Simulation summary

MoB3 (space group R-3m), +0.8% biaxial strain in the (0001) plane by GGA-PBEsol → density of states within about 0.2 eV of the Fermi energy 0.117 states/eV per atom, strain energy 2.166 meV/atom, mean biaxial stress (tension positive) 4.746 GPa
S1 Sn1 Te1 (space group C2/m), biaxial ε∥ = -1.6%, (100) plane by rVV10 → density of states within about 0.2 eV of the Fermi energy 0.262 states/eV per atom, strain energy 3.586 meV/atom, mean biaxial stress (tension positive) -1.370 GPa
Ti-Cu-Ir compound TiCu2Ir (space group P4mm), at the lattice parameters of TiCu2Al by HSE → density of states within about 0.2 eV of the Fermi energy 0.488 states/eV per atom, ⟨vF⟩ 4.261 10⁵ m/s
Ti3Zn2Ge (space group P4/mmm) by LDA (VWN) → density of states within about 0.2 eV of the Fermi energy 0.968 states/eV per atom, largest on-site spin moment 0.000 μ_B
hafnium molybdenum carbide Hf3MoC4 (space group Cmmm) by DFT-LDA → density of states within about 0.2 eV of the Fermi energy 0.359 states/eV per atom
Ge3 Ni1 Se2 Te2 (space group Cm), at the lattice parameters of SnGe3Se2Te2 by HSE → density of states within about 0.2 eV of the Fermi energy 0.132 states/eV per atom
Cu1 F2 O2 Pb2 (space group I4/mmm) by GGA-PBEsol → density of states within about 0.2 eV of the Fermi energy 0.126 states/eV per atom
SrCaAu2Zn (space group Imm2), +2% uniaxial strain along [001] by DFT-LDA → density of states within about 0.2 eV of the Fermi energy 0.454 states/eV per atom
hafnium telluride Hf3Te2 (space group I4/mmm) by r²SCAN → density of states within about 0.2 eV of the Fermi energy 0.431 states/eV per atom
tungsten aluminum oxide WAlO4 (space group Cmmm), under biaxial strain of +2% in the (001) plane, other dimensions fixed by HSE → density of states within about 0.2 eV of the Fermi energy 0.058 states/eV per atom, strain energy 14.84 meV/atom, mean biaxial stress (tension positive) 11.50 GPa
Nb-Al compound Nb2Al (space group I4/mmm), at the lattice parameters of Nb2In by r²SCAN+SOC → density of states within about 0.2 eV of the Fermi energy 0.936 states/eV per atom, ⟨vF⟩ 3.159 10⁵ m/s
tantalum chromium carbide TaCrC (space group P3m1) by PBEsol+SOC → density of states within about 0.2 eV of the Fermi energy 0.448 states/eV per atom
Ge3S4Te2 (space group P3m1) by DFT-LDA → density of states within about 0.2 eV of the Fermi energy 0.437 states/eV per atom
Ta-Nb-Mo compound TaNb2Mo3 (space group Cmmm) by GGA-PBEsol → density of states within about 0.2 eV of the Fermi energy 0.645 states/eV per atom, shear modulus (VRH average) 81.53 GPa, E_VRH 219.3 GPa, Drude ħω_p (rms average over x, y and z) 7.799 eV, bulk resistivity × MFP, directional mean 6.946 10⁻¹⁶ Ω m², Poisson's ratio from the Hill-averaged bulk and shear moduli 0.345
Pt-Au compound Pt5Au (space group P4/mmm) by r²SCAN+rVV10 → density of states within about 0.2 eV of the Fermi energy 1.402 states/eV per atom
W-Pd compound WPd3 (space group I4/mmm), uniaxial [110] strain of +1% by SCAN → density of states within about 0.2 eV of the Fermi energy 0.601 states/eV per atom, ⟨vF⟩ 4.287 10⁵ m/s